DFT results

We ran DFT (r2SCAN) on a neutral Ga monovacancy (VGa) (site 2 of 2) in InGa6N7 (space group R3) (28-atom supercell) and found that its total magnetization of the cell is 3.001 μB and its maximum spin magnetic moment on a single atom is 0.532 μB.
We ran DFT (r2SCAN) on MgZrO3 (10-11) (space group R-3) (t_film = 8.8 Å) and found that its surface energy γ is 1.6 J/m^2.
We ran DFT-PBEsol on CoAgAl2 (space group P-3m1) and found that its electronic DOS in a window of about ±0.4 eV centered on the Fermi energy is 0.506 states/eV per atom, its electron spin polarization in an energy window around EF is -13.52 % and its maximum spin magnetic moment on a single atom is 0.633 μB.
When VAlO3 (100) (space group P21/m) (t_film = 9.8 Å) is calculated with hybrid DFT (HSE06) (remark: not the ground state), the maximum spin magnetic moment on a single atom is 1.686 μB.